Formula	Space group	Method	Remark	Maximum zone-center phonon frequency (no LO-TO splitting) [cm^-1]
Ba3Bi(BO3)3	R-3	DFT (r2SCAN)	without LO-TO splitting	1283
tetragonal barium calcium cobalt nitride (BaCa₄Co₂N₄)	P4/ncc	DFT (r2SCAN)	without LO-TO splitting	741